Computed values

monoclinic HfO2, Sn_Hf–O_i pair, charge 0, on the O site with 3 Hf at 2.04 to 2.14 Å / r²SCAN (remark: such values missed their lab check, which had only other elements; the frozen core may make Hf's shifts 10 to 20% too large) / initial-state Hf 4f binding-energy shift from the perfect crystal (one atom 2.5 Å from the defect's centre): 0.25 eV / initial-state Hf 4f binding-energy shift from the perfect crystal (one atom 2.6 Å from the defect's centre): 0.15 eV / initial-state Hf 4f binding-energy shift from the perfect crystal (one atom 4.1 Å from the defect's centre): 0.06 eV
cleavage of an isolated Cd(OH)⁺ ion into OH⁺ and a neutral cadmium atom / ωB97M-V//ωB97X-D3(BJ) (remark: not checked against measurements) / dissociation energy at 0 K: 6.12 eV
4H-SiC(0001), with one H on each top Si atom, after adsorbing 2.0 H per nm², 0.98 nm² cell / r2SCAN+rVV10 (remark: a rebuilt layer, which a real surface needn't reach; from a provisional projection; on the hexagonally stacked one of this polytype's two terraces) / mean ICOHP of the intact back bonds to Si before the modification (surface C bonded to 1 H of the added atoms): -7.02 eV / mean ICOHP of the intact back bonds to Si after the modification (surface C bonded to 1 H of the added atoms): -6.90 eV
*Rh(C2H5)F5 + *H → *RhF5 + *C2H6 on Rh(111) / RPBE//rev-vdW-DF2 (remark: this method puts whole depositions too far uphill) / reaction energy (each species adsorbed separately): -0.21 eV